Computed values

| Compound | Space group | Case | Functional | Remark | Result | experiment |
|---|---|---|---|---|---|---|
| hexagonal close-packed lanthanum | - | -2.25% equibiaxial strain in (10-10) | DFT-PBE | - | density of electronic states g(E) within roughly 0.2 eV on either side of the Fermi level 1.857 states/eV per atom | - |
| Nb2Ta | Fd-3m | constrained to the TaV2 lattice | DFT (LDA) | - | density of electronic states g(E) within roughly 0.2 eV on either side of the Fermi level 0.552 states/eV per atom | - |
| RhNb3 | Pm-3n | - | r2SCAN+SOC | doubtful | density of electronic states g(E) within roughly 0.2 eV on either side of the Fermi level 0.644 states/eV per atom | - |
| AuGa2 | Fm-3m | +3% uniaxial strain along [001] | PBE+D4 | - | density of electronic states g(E) within roughly 0.2 eV on either side of the Fermi level 0.312 states/eV per atom; mean Fermi speed 10.98 10⁵ m/s; strain energy 2.618 meV atom⁻¹; uniaxial stress (tension positive) 1.306 GPa | - |
| Al3CuCo | P3m1 | - | DFT (LDA) | - | density of electronic states g(E) within roughly 0.2 eV on either side of the Fermi level 0.267 states/eV per atom | - |
| TaC2 | P6/mmm | constrained to the TaB2 lattice | DFT-PBEsol | - | density of electronic states g(E) within roughly 0.2 eV on either side of the Fermi level 0.480 states/eV per atom; mean Fermi speed 7.951 10⁵ m/s | - |
| YNi2B2C | I4/mmm | -1% biaxial strain in the (001) plane | DFT-PBE | - | density of electronic states g(E) within roughly 0.2 eV on either side of the Fermi level 0.503 states/eV per atom; strain energy 2.002 meV atom⁻¹; average in-plane stress (tensile positive) -2.915 GPa | - |
| fluorite-type In2Au | - | +2% equibiaxial strain in (111) | DFT-r2SCAN | - | density of electronic states g(E) within roughly 0.2 eV on either side of the Fermi level 0.343 states/eV per atom; mean Fermi speed 11.65 10⁵ m/s; average in-plane stress (tensile positive) 2.132 GPa | - |
| HfZrCSi | P4/mmm | - | DFT-PBE | - | density of electronic states g(E) within roughly 0.2 eV on either side of the Fermi level 0.186 states/eV per atom; mean Fermi speed 4.316 10⁵ m/s | - |
| PdRuGe | F-43m | - | DFT-PBE | - | density of electronic states g(E) within roughly 0.2 eV on either side of the Fermi level 0.810 states/eV per atom; mean Fermi speed 4.513 10⁵ m/s | - |
| Al3CuAg | P3m1 | - | PW91 | - | density of electronic states g(E) within roughly 0.2 eV on either side of the Fermi level 0.343 states/eV per atom | - |
| palladium (Pd) | - | +2.25% shear, axes [110] and [001] | AM05 | - | density of electronic states g(E) within roughly 0.2 eV on either side of the Fermi level 2.100 states/eV per atom; mean Fermi speed 2.977 10⁵ m/s; Drude plasma energy ħω_p averaged over directions 7.530 eV; direction-averaged ρλ 4.021 10⁻¹⁶ Ω m²; strain energy 1.712 meV atom⁻¹; shearing stress 1.766 GPa | unstrained Pd (Fm-3m): plasma energy = 6.5 eV (crystalline, Drude fit) |
| L12 SnPt3 | Pm-3m | at a pressure of 4 GPa | DFT-r2SCAN | - | density of electronic states g(E) within roughly 0.2 eV on either side of the Fermi level 0.272 states/eV per atom; mean Fermi speed 3.301 10⁵ m/s | - |
| cobalt(II) telluride (CoTe) | P63/mmc | constrained to the RhTe lattice | DFT-PBE | - | density of electronic states g(E) within roughly 0.2 eV on either side of the Fermi level 1.220 states/eV per atom; mean Fermi speed 2.680 10⁵ m/s; spin polarization around the Fermi energy -47.85 %; max. atomic spin moment m_s 1.177 μB | - |
| Cr3Si-type IrMo3 | - | constrained to the Nb3Ir lattice | DFT-PBE | doubtful | density of electronic states g(E) within roughly 0.2 eV on either side of the Fermi level 1.231 states/eV per atom | - |
| In2CuCo | Fm-3m | - | DFT-PBE | - | density of electronic states g(E) within roughly 0.2 eV on either side of the Fermi level 0.586 states/eV per atom; mean Fermi speed 5.483 10⁵ m/s | - |
| CdNi3N | Pm-3m | - | PBE+rVV10L | - | density of electronic states g(E) within roughly 0.2 eV on either side of the Fermi level 0.685 states/eV per atom | - |
| AlAg2Ti | P4mm | - | DFT-PBEsol | - | density of electronic states g(E) within roughly 0.2 eV on either side of the Fermi level 0.618 states/eV per atom; mean Fermi speed 3.894 10⁵ m/s; Hill shear modulus 48.27 GPa; Young's modulus E in the Hill approximation 127.8 GPa; stiffness matrix element C11 186.8 GPa; stiffness matrix element C12 73.70 GPa | - |
| AuCu3-type In3Y | - | -4.5% equibiaxial strain in (001) | DFT-PBE | - | density of electronic states g(E) within roughly 0.2 eV on either side of the Fermi level 0.534 states/eV per atom; strain energy 44.60 meV atom⁻¹; average in-plane stress (tensile positive) -5.527 GPa | - |
| B11 AgZr | P4/nmm | at a pressure of 9 GPa | DFT (LDA) | - | density of electronic states g(E) within roughly 0.2 eV on either side of the Fermi level 0.530 states/eV per atom; mean Fermi speed 5.272 10⁵ m/s | - |
| Pt7Li | Fm-3m | - | AM05 | - | density of electronic states g(E) within roughly 0.2 eV on either side of the Fermi level 1.063 states/eV per atom | - |
| HgY | Pm-3m | - | revPBE | - | density of electronic states g(E) within roughly 0.2 eV on either side of the Fermi level 1.070 states/eV per atom; mean Fermi speed 3.488 10⁵ m/s | - |
| Ti2CSn MAX phase | P63/mmc | - | vdW-DF-C09 | - | density of electronic states g(E) within roughly 0.2 eV on either side of the Fermi level 0.441 states/eV per atom | - |
| B2 MgLa | Pm-3m | +2% uniaxial strain along [001], other dimensions held | DFT-r2SCAN | - | density of electronic states g(E) within roughly 0.2 eV on either side of the Fermi level 1.045 states/eV per atom; mean Fermi speed 3.365 10⁵ m/s; Drude plasma energy ħω_p averaged over directions 3.498 eV; bare in-plane plasma frequency ω_p,ab 3.447 eV; intraband plasma energy for polarisation parallel to the c axis 3.598 eV; direction-averaged ρλ 16.14 10⁻¹⁶ Ω m² | - |
| CrB-type niobium monoboride | - | +1.12% shear, axes [010] and [001] | DFT-PBE | - | density of electronic states g(E) within roughly 0.2 eV on either side of the Fermi level 0.234 states/eV per atom; mean Fermi speed 5.991 10⁵ m/s | - |
| hexagonal rhenium diboride | - | uniaxially strained by -0.5% along [0001] | DFT-PBE | - | density of electronic states g(E) within roughly 0.2 eV on either side of the Fermi level 0.214 states/eV per atom; strain energy 0.698 meV atom⁻¹; uniaxial stress (tension positive) -5.018 GPa | - |
| Nb | Im-3m | at 20 GPa | RPBE | - | density of electronic states g(E) within roughly 0.2 eV on either side of the Fermi level 1.322 states/eV per atom; mean Fermi speed 6.277 10⁵ m/s | - |
| face-centered cubic potassium | - | - | DFT-r2SCAN | - | density of electronic states g(E) within roughly 0.2 eV on either side of the Fermi level 0.705 states/eV per atom; mean Fermi speed 8.769 10⁵ m/s | - |
| ordered Ta0.4Nb0.6 | R-3m | constrained to the Ta2Mo3 lattice | DFT-r2SCAN | - | density of electronic states g(E) within roughly 0.2 eV on either side of the Fermi level 1.106 states/eV per atom; Drude plasma energy ħω_p averaged over directions 7.712 eV; bare in-plane plasma frequency ω_p,ab 7.808 eV; intraband plasma energy for polarisation parallel to the c axis 7.516 eV; direction-averaged ρλ 5.294 10⁻¹⁶ Ω m²; resistivity–mean free path product in the basal plane 5.258 10⁻¹⁶ Ω m² | - |
| Pt5La | P6/mmm | constrained to the LaZn5 lattice | DFT (LDA) | - | density of electronic states g(E) within roughly 0.2 eV on either side of the Fermi level 0.704 states/eV per atom | - |
| A15 V3Pt | Pm-3n | - | r2SCAN+rVV10 | - | density of electronic states g(E) within roughly 0.2 eV on either side of the Fermi level 1.312 states/eV per atom | - |
| diyttrium carbide (Y2C) | R-3m | at a pressure of 3 GPa | DFT-PBEsol | - | density of electronic states g(E) within roughly 0.2 eV on either side of the Fermi level 0.924 states/eV per atom; mean Fermi speed 2.323 10⁵ m/s; Drude plasma energy ħω_p averaged over directions 2.763 eV; bare in-plane plasma frequency ω_p,ab 3.055 eV; intraband plasma energy for polarisation parallel to the c axis 2.057 eV; direction-averaged ρλ 16.19 10⁻¹⁶ Ω m² | - |